[rev-vdW-DF2] MgSn3O4 (P4mm): lattice constant a = 3.870 Å, lattice constant c = 9.575 Å, density = 5.147 g/cm³, mean distance to the nearest neighbour = 2.147 Å
[PBEsol] trigonal BaSi2 (P-3m1), at 4 GPa: change in volume = -6.072 %